Hf5Si4 (P4_12_12); DFT (r2SCAN); maximum phonon frequency: 414 1/cm; mean phonon frequency: 214 1/cm; equivalent Debye temperature for the first phonon frequency moment: 410 K; largest phonon band gap: 65 1/cm; zero-point energy (ZPE): 39.8 meV/atom; heat capacity per unit mass at constant volume and 298 K: 0.201 J/(g K)
W2O3I4 (P2/m); r2SCAN+U+rVV10 (remark: has imaginary modes; may be too low, without LO-TO splitting); maximum phonon frequency: 898 1/cm
MgBeO2 (Pna2_1); DFT (r2SCAN); maximum phonon frequency: 957 1/cm; highest zone-centre LO frequency: 957 1/cm; mean phonon frequency: 501 1/cm; equivalent Debye temperature for the first phonon frequency moment: 961 K; largest phonon band gap: 0 1/cm; zero-point energy (ZPE): 93.2 meV/atom
La3IrO7 (Cmcm); DFT (r2SCAN) (remark: has imaginary modes; may be too low, without LO-TO splitting); maximum phonon frequency: 656 1/cm
Sr2NiWO6 (I4/m); r2SCAN+U; maximum phonon frequency: 853 1/cm; mean phonon frequency: 322 1/cm; equivalent Debye temperature for the first phonon frequency moment: 619 K; largest phonon band gap: 101 1/cm; zero-point energy (ZPE): 60.0 meV/atom; heat capacity per unit mass at constant volume and 298 K: 0.386 J/(g K)
TlEuMo2O8 (P4/nnc); DFT (r2SCAN); maximum phonon frequency: 925 1/cm; mean phonon frequency: 341 1/cm; equivalent Debye temperature for the first phonon frequency moment: 655 K; largest phonon band gap: 375 1/cm; zero-point energy (ZPE): 63.5 meV/atom; heat capacity per unit mass at constant volume and 298 K: 0.342 J/(g K)
K5ScO4 (Pmmn); DFT (r2SCAN); maximum phonon frequency: 580 1/cm; highest zone-centre LO frequency: 580 1/cm; mean phonon frequency: 224 1/cm; equivalent Debye temperature for the first phonon frequency moment: 430 K; largest phonon band gap: 120 1/cm; zero-point energy (ZPE): 41.6 meV/atom
C8H6O5Zn (C2/c); r2SCAN+rVV10; maximum phonon frequency: 3361 1/cm; highest zone-centre LO frequency: 3360 1/cm
VP2Se6 (R3); r2SCAN+rVV10 (remark: has imaginary modes; may be too low, without LO-TO splitting); maximum phonon frequency: 513 1/cm
LuNi2O4 (Fd-3m); r2SCAN+U (remark: has imaginary modes; may be too low, without LO-TO splitting); maximum phonon frequency: 686 1/cm
Gd2Ti4O11 (C2/c); DFT (r2SCAN); maximum phonon frequency: 839 1/cm; highest zone-centre LO frequency: 831 1/cm; mean phonon frequency: 373 1/cm; equivalent Debye temperature for the first phonon frequency moment: 716 K; largest phonon band gap: 0 1/cm; zero-point energy (ZPE): 69.4 meV/atom
U2(C2O4)F6·2H2O (C2/c); r2SCAN+U; maximum phonon frequency: 3592 1/cm; highest zone-centre LO frequency: 3592 1/cm; mean phonon frequency: 671 1/cm; equivalent Debye temperature for the first phonon frequency moment: 1288 K; largest phonon band gap: 1765 1/cm; zero-point energy (ZPE): 124.9 meV/atom
YScGe2O7 (C2); DFT (r2SCAN); maximum phonon frequency: 945 1/cm; highest zone-centre LO frequency: 945 1/cm; mean phonon frequency: 390 1/cm; equivalent Debye temperature for the first phonon frequency moment: 748 K; largest phonon band gap: 98 1/cm; zero-point energy (ZPE): 72.5 meV/atom
MgFeCrO4 (P4_122); r2SCAN+U; maximum phonon frequency: 681 1/cm; highest zone-centre LO frequency: 672 1/cm; mean phonon frequency: 395 1/cm; equivalent Debye temperature for the first phonon frequency moment: 758 K; largest phonon band gap: 28 1/cm; zero-point energy (ZPE): 73.5 meV/atom
ZnNi9O10 (P-1); r2SCAN+U; maximum phonon frequency: 570 1/cm; highest zone-centre LO frequency: 569 1/cm; mean phonon frequency: 319 1/cm; equivalent Debye temperature for the first phonon frequency moment: 613 K; largest phonon band gap: 0 1/cm; zero-point energy (ZPE): 59.4 meV/atom
CrMo2Se4S2 (Pc); r2SCAN+rVV10; maximum phonon frequency: 410 1/cm; mean phonon frequency: 222 1/cm; equivalent Debye temperature for the first phonon frequency moment: 427 K; largest phonon band gap: 0 1/cm; zero-point energy (ZPE): 41.4 meV/atom; heat capacity per unit mass at constant volume and 298 K: 0.324 J/(g K)
PbInBr3 (P21/m); r2SCAN+rVV10; maximum phonon frequency: 160 1/cm; highest zone-centre LO frequency: 160 1/cm; mean phonon frequency: 69 1/cm; equivalent Debye temperature for the first phonon frequency moment: 132 K; largest phonon band gap: 0 1/cm; zero-point energy (ZPE): 12.8 meV/atom
GdF3 (Pnma); DFT (r2SCAN); maximum phonon frequency: 495 1/cm; mean phonon frequency: 254 1/cm; equivalent Debye temperature for the first phonon frequency moment: 487 K; largest phonon band gap: 0 1/cm; zero-point energy (ZPE): 47.2 meV/atom; heat capacity per unit mass at constant volume and 298 K: 0.405 J/(g K)
TeS (P1); r2SCAN+rVV10; maximum phonon frequency: 422 1/cm; highest zone-centre LO frequency: 422 1/cm; mean phonon frequency: 154 1/cm; equivalent Debye temperature for the first phonon frequency moment: 296 K; largest phonon band gap: 110 1/cm; zero-point energy (ZPE): 28.7 meV/atom
Ca2MgMnSe4 (P2/m); DFT (r2SCAN); maximum phonon frequency: 289 1/cm; highest zone-centre LO frequency: 284 1/cm; mean phonon frequency: 148 1/cm; equivalent Debye temperature for the first phonon frequency moment: 284 K; largest phonon band gap: 0 1/cm; zero-point energy (ZPE): 27.6 meV/atom
BaSeO4 (I4_1/a); DFT (r2SCAN); maximum phonon frequency: 926 1/cm; highest zone-centre LO frequency: 926 1/cm; mean phonon frequency: 356 1/cm; equivalent Debye temperature for the first phonon frequency moment: 682 K; largest phonon band gap: 399 1/cm; zero-point energy (ZPE): 66.2 meV/atom
InGeSbO6 (P4_2nm); DFT (r2SCAN); maximum phonon frequency: 808 1/cm; mean phonon frequency: 398 1/cm; equivalent Debye temperature for the first phonon frequency moment: 764 K; largest phonon band gap: 27 1/cm; zero-point energy (ZPE): 74.1 meV/atom; heat capacity per unit mass at constant volume and 298 K: 0.402 J/(g K)
Ti2Si (P-62m); DFT (r2SCAN); maximum phonon frequency: 496 1/cm; mean phonon frequency: 265 1/cm; equivalent Debye temperature for the first phonon frequency moment: 508 K; largest phonon band gap: 54 1/cm; zero-point energy (ZPE): 49.3 meV/atom; heat capacity per unit mass at constant volume and 298 K: 0.523 J/(g K)
SrSnSiO5 (C2/c); DFT (r2SCAN); maximum phonon frequency: 981 1/cm; highest zone-centre LO frequency: 981 1/cm; mean phonon frequency: 414 1/cm; equivalent Debye temperature for the first phonon frequency moment: 793 K; largest phonon band gap: 160 1/cm; zero-point energy (ZPE): 76.9 meV/atom
Ti4O5 (I4/m); r2SCAN+U; maximum phonon frequency: 657 1/cm; highest zone-centre LO frequency: 657 1/cm; mean phonon frequency: 361 1/cm; equivalent Debye temperature for the first phonon frequency moment: 692 K; largest phonon band gap: 17 1/cm; zero-point energy (ZPE): 67.1 meV/atom
FeRhF6 (R-3); r2SCAN+U; maximum phonon frequency: 624 1/cm; mean phonon frequency: 313 1/cm; equivalent Debye temperature for the first phonon frequency moment: 600 K; largest phonon band gap: 81 1/cm; zero-point energy (ZPE): 58.1 meV/atom; heat capacity per unit mass at constant volume and 298 K: 0.593 J/(g K)
TlCuHfS3 (Cmcm); DFT (r2SCAN); maximum phonon frequency: 347 1/cm; mean phonon frequency: 169 1/cm; equivalent Debye temperature for the first phonon frequency moment: 324 K; largest phonon band gap: 0 1/cm; zero-point energy (ZPE): 31.4 meV/atom; heat capacity per unit mass at constant volume and 298 K: 0.257 J/(g K)
LaCu7O12 (Im-3); DFT (r2SCAN); maximum phonon frequency: 609 1/cm; mean phonon frequency: 365 1/cm; equivalent Debye temperature for the first phonon frequency moment: 700 K; largest phonon band gap: 24 1/cm; zero-point energy (ZPE): 67.8 meV/atom; heat capacity per unit mass at constant volume and 298 K: 0.490 J/(g K)
ordered PtCd0.5Zn0.5 (P4/mmm); DFT (r2SCAN); maximum phonon frequency: 216 1/cm; mean phonon frequency: 125 1/cm; equivalent Debye temperature for the first phonon frequency moment: 241 K; largest phonon band gap: 0 1/cm; zero-point energy (ZPE): 23.3 meV/atom; heat capacity per unit mass at constant volume and 298 K: 0.170 J/(g K)
LaGaOS2 (Pbcm); DFT (r2SCAN); maximum phonon frequency: 703 1/cm; highest zone-centre LO frequency: 703 1/cm; mean phonon frequency: 247 1/cm; equivalent Debye temperature for the first phonon frequency moment: 474 K; largest phonon band gap: 76 1/cm; zero-point energy (ZPE): 46.0 meV/atom
Ni2SbTe2 (P63/mmc); r2SCAN+rVV10; maximum phonon frequency: 230 1/cm; mean phonon frequency: 146 1/cm; equivalent Debye temperature for the first phonon frequency moment: 280 K; largest phonon band gap: 19 1/cm; zero-point energy (ZPE): 27.1 meV/atom; heat capacity per unit mass at constant volume and 298 K: 0.241 J/(g K)
La15GdO24 (C2); DFT (r2SCAN); maximum phonon frequency: 536 1/cm; highest zone-centre LO frequency: 531 1/cm; mean phonon frequency: 255 1/cm; equivalent Debye temperature for the first phonon frequency moment: 490 K; largest phonon band gap: 76 1/cm; zero-point energy (ZPE): 47.5 meV/atom